DFT results

Compound & Functional & Remark & Standard deviation over sites of the energy as a hydroxyl beside two trapped electrons less that as a hydride (charge -1) [eV] \\
\hline
H_i in amorphous SnO$_2$ & r2SCAN & a learned potential made the glass; not checked against measurements; some of its traps are shallow in r2SCAN, and may ionise in a larger cell & 0.45 \\